First-principles data

1. tetragonal (P42/nmc) Hf0.5Zr0.5O2 with Ba on 3.12% of the cation sites and Ta on 6.25% of the cation sites, stress-free, one quasi-random Zr15Hf14Ta2BaO64 cell: r2SCAN+rVV10 (remark: not checked against measurements; the tetragonal cell is distorted, and is tetragonal only on average) theoretical band gap (counting any defect levels) 4.30 eV
2. Zn and Zr co-doped wurtzite AlN (8.33% and 8.33% of cation sites, respectively), biaxially strained (+2%) (0001) film, single Al40Zn4Zr4N48 SQS, coherent polarization reversal through the layered hexagonal phase: HSE06 on r2SCAN+rVV10 geometries theoretical band gap (at the transition state) 2.95 eV
3. monoclinic (P21/c) Hf0.5Zr0.5O2 with Al on 3.12% of the cation sites, Gd on 3.12% of the cation sites and compensating vacancies on 1.56% of the O sites, stress-free, one quasi-random Hf15Zr15AlGdO63 cell: DFT (r2SCAN) (remark: not checked against measurements; 4f levels left out) theoretical band gap (counting any defect levels) 4.30 eV
4. Hf-doped zinc-blende ZnO (2.08% of cation sites) with 2.08% compensating cation vacancies, cell and ions relaxed to zero stress, single Zn46HfO48 SQS cell: DFT (PBEsol) (remark: the same calculation in HSE06 missed its lab check) theoretical band gap (counting any defect levels) 0.58 eV
5. Pca2₁ HfO2 with 6.25% La on cation sites, compensated by vacancies on 1.56% of O sites, (111) film, 0% biaxial strain, Hf30La2O63 SQS cell, homogeneous polarization switching via the tetragonal phase: HSE06 on r2SCAN+rVV10 geometries (remark: the tetragonal structure is distorted) theoretical band gap (at the transition state) 5.83 eV
6. Hf0.5Zr0.5O2:(Y,Ta) in the polar Pca2₁ phase, on 6.25% and 6.25% of cation sites respectively, uniform switching with polar-spacer interchange, (001) film, ε_biax = 0%, one quasirandom Hf14Zr14Y2Ta2O64 cell: HSE06 on r2SCAN+rVV10 geometries theoretical band gap (at the transition state) 5.55 eV
7. planar-constrained hexagonal h-GaN with 8.33% of the cations replaced by Zn and 8.33% by Hf, epitaxial constraint: wurtzite-phase (0001), biaxial strain 0%, single quasirandom configuration, Ga40Zn4Hf4N48: DFT (LDA) (remark: the same calculation in HSE06 missed its lab check) theoretical band gap (counting any defect levels) 1.70 eV
8. In-substituted m-phase ZrO2 (P21/c) with an In cation fraction of 6.25% and a compensating O-vacancy fraction of 1.56%, εxx = εyy = -2% referred to the polar phase's (001) plane, this phase's own lowest-energy orientation, one SQS realization, Zr30In2O63: r2SCAN+rVV10 (remark: not checked against measurements) theoretical band gap (counting any defect levels) 3.84 eV
9. 8-formula-unit BaTiO3 perovskite supercell with 1 Na substituted for Ba and 1 Ta for Ti, space group Cm, single quasi-random configuration, relaxed stress-free cell: DD-PBE0 on r2SCAN+rVV10 geometries (remark: not checked against measurements) theoretical band gap 3.79 eV
10. Pca2₁ HfO2 with 6.25% Gd on cation sites, compensated by vacancies on 1.56% of O sites, (001) film, -3% biaxial strain, Hf30Gd2O63 SQS cell, homogeneous polarization switching via the tetragonal phase: HSE06 on r2SCAN+rVV10 geometries (remark: 4f levels left out) theoretical band gap (at the transition state) 5.16 eV
11. anatase-phase TiO2 in which 1 La and 1 V replace Ti atoms in a cell of 16 formula units, stress-free P1 structure, lowest-energy arrangement identified: DFT (PBEsol) (remark: not checked against measurements) theoretical band gap 1.95 eV
12. polar orthorhombic (Pca21) Hf0.5Zr0.5O2 with Al on 6.25% of the cation sites, Ti on 3.12% of the cation sites and compensating vacancies on 1.56% of the O sites, stress-free, one quasi-random Zr15Hf14Al2TiO63 cell: HSE06 on r2SCAN+rVV10 geometries (remark: not checked against measurements) theoretical band gap (counting any defect levels) 5.00 eV